DFT results

crystal & space group & case & functional & remark & result & experiment \\
\hline
tetragonal RuCuHg$_{2}$ & P4/mmm & on the lattice of CoCuHg2 & PBE & - & electronic DOS in a window of about ±0.2 eV centered on the Fermi energy 0.736 states/eV per atom; average Fermi velocity 3.910 10⁵ m/s; near-E$_{F}$ spin polarization -41.75 %; maximum site-projected spin moment 0.734 Bohr magnetons & - \\
cubic GdLaNi$_{4}$ & F$\bar{4}$3m & - & PBE & - & electronic DOS in a window of about ±0.2 eV centered on the Fermi energy 0.495 states/eV per atom; near-E$_{F}$ spin polarization -9.11 %; maximum site-projected spin moment 6.931 Bohr magnetons & - \\
monoclinic Ag$_{2}$PdSn & Pm & - & PBE & - & electronic DOS in a window of about ±0.2 eV centered on the Fermi energy 0.387 states/eV per atom & - \\
monoclinic Al1 Hf3 Si3 V1 & Pm & +3.6% strain along [010], no Poisson relaxation & PBE & - & electronic DOS in a window of about ±0.2 eV centered on the Fermi energy 0.351 states/eV per atom & - \\
orthorhombic Au$_{3}$Ag$_{3}$Sn$_{2}$ & Pmm2 & - & LDA & - & electronic DOS in a window of about ±0.2 eV centered on the Fermi energy 0.268 states/eV per atom & - \\
VS$_{2}$ (vanadium(IV) sulfide) & - & 2D slab, +3% uniaxial strain in its plane, at right angles to a shortest lattice vector, other dimensions held & r2SCAN & - & electronic DOS in a window of about ±0.2 eV centered on the Fermi energy 0.824 states/eV per atom; uniaxial stress (tension positive) 2.625 N/m & - \\
tetragonal InH$_{2}$F & P4/mmm & - & PBE & - & electronic DOS in a window of about ±0.2 eV centered on the Fermi energy 0.072 states/eV per atom & - \\
monoclinic Pt$_{3}$PdSi$_{4}$ & Pm & +2% biaxial strain in the (010) plane & rSCAN & - & electronic DOS in a window of about ±0.2 eV centered on the Fermi energy 0.238 states/eV per atom & - \\
orthorhombic PdAuSn$_{8}$ & C222 & - & LDA & - & electronic DOS in a window of about ±0.2 eV centered on the Fermi energy 0.378 states/eV per atom & - \\
tetragonal In$_{4}$Se & P$\bar{4}$2$_{1}$c & on the lattice of In4S & PBEsol & - & electronic DOS in a window of about ±0.2 eV centered on the Fermi energy 0.458 states/eV per atom & - \\
AuCuSn2 & P-3m1 & +1.6% biaxial strain in the (0001) plane, other dimensions held & LDA & - & electronic DOS in a window of about ±0.2 eV centered on the Fermi energy 0.319 states/eV per atom; average Fermi velocity 11.54 10⁵ m/s; strain energy 7.291 meV atom⁻¹; average in-plane stress (tensile positive) 3.372 GPa & - \\
rhombohedral ZrTa$_{3}$C$_{4}$ & R$\bar{3}$m & - & PBEsol & - & electronic DOS in a window of about ±0.2 eV centered on the Fermi energy 0.292 states/eV per atom & - \\
ZrWSe5 & I4mm & at 3 GPa & GFN1-xTB (tight binding) & - & electronic DOS in a window of about ±0.2 eV centered on the Fermi energy 0.411 states/eV per atom & - \\
Ag & R-3m & +3% uniaxial strain along [1-100], other dimensions held & LDA & - & electronic DOS in a window of about ±0.2 eV centered on the Fermi energy 0.286 states/eV per atom; average Fermi velocity 13.13 10⁵ m/s; σ (uniaxial, tension positive) 5.019 GPa & - \\
monoclinic Ga$_{3}$PBiSb & Cm & - & PBEsol & doubtful & electronic DOS in a window of about ±0.2 eV centered on the Fermi energy 0.032 states/eV per atom & - \\
Re3B & Cmcm & at 6 GPa & PBE & - & electronic DOS in a window of about ±0.2 eV centered on the Fermi energy 0.547 states/eV per atom & - \\
hexagonal GdZn$_{2}$ & P6/mmm & at 3 GPa & PBEsol & doubtful & electronic DOS in a window of about ±0.2 eV centered on the Fermi energy 0.760 states/eV per atom & - \\
MgLi6Zn & P4/mmm & - & LDA (VWN) & - & electronic DOS in a window of about ±0.2 eV centered on the Fermi energy 0.444 states/eV per atom & - \\
orthorhombic TaWMo$_{2}$N$_{4}$ & Pmm2 & - & r2SCAN+rVV10 & - & electronic DOS in a window of about ±0.2 eV centered on the Fermi energy 0.451 states/eV per atom & - \\
rock-salt ZrC & Fm-3m & - & PBEsol & - & electronic DOS in a window of about ±0.2 eV centered on the Fermi energy 0.153 states/eV per atom; average Fermi velocity 5.572 10⁵ m/s; arithmetic mean of the Voigt and Reuss shear moduli 169.8 GPa; Young's modulus (Voigt–Reuss–Hill average) 411.0 GPa; elastic stiffness c11 498.2 GPa; elastic stiffness c12 105.9 GPa & shear modulus = 166 GPa (isotropic average), Young's modulus = 407 GPa (single crystal), C11 = 472 GPa (rock salt, single crystal), C12 = 98.7 GPa (rock salt, single crystal) \\
rhombohedral AlGaSe$_{2}$Te & R3m & - & vdW-DF-C09 & - & electronic DOS in a window of about ±0.2 eV centered on the Fermi energy 0.244 states/eV per atom & - \\
HgSiN2 & R3m & - & TPSS & doubtful & electronic DOS in a window of about ±0.2 eV centered on the Fermi energy 0.076 states/eV per atom & - \\
tetragonal LiO (dilithium peroxide) & P4$_{2}$/mmc & - & PBE & - & electronic DOS in a window of about ±0.2 eV centered on the Fermi energy 0.383 states/eV per atom; average Fermi velocity 4.334 10⁵ m/s & - \\
orthorhombic CuIn$_{2}$ & Amm2 & - & LDA & - & electronic DOS in a window of about ±0.2 eV centered on the Fermi energy 0.384 states/eV per atom & - \\